Simulation summary

HSE06@PBE run on Cd2Al4Se5S3 (space group Cm) finished: calculated energy band gap = 2.61 eV
rSCAN run on rock-salt indium(III) arsenide, (001) surface plane, 8.5 Å film finished: calculated energy band gap = 0.00 eV; vs observed: bulk InAs (sphalerite, F-43m): band gap 0.36 eV (at Γ)
HSE06@PBE run on AlNbO₄ (aluminium niobate) (space group Cmmm) finished: calculated energy band gap = 3.39 eV
rev-vdW-DF2 run on Hf₂ZrSe₆ (space group C2/m) (remark: doubtful: the gap is so narrow that the bands may be crossed or inverted) finished: calculated energy band gap = 0.14 eV
HSE06 run on HfSTe, sheet finished: calculated energy band gap = 0.32 eV
HSE06 run on O3-sodium cobalt oxide (space group R-3m) finished: calculated energy band gap = 4.05 eV
r2SCAN run on Ge₂SnSiO₈ (space group P1) finished: calculated energy band gap = 3.69 eV
SCAN run on MgCd₂Hg₃S₆ (space group Cm) finished: calculated energy band gap = 0.62 eV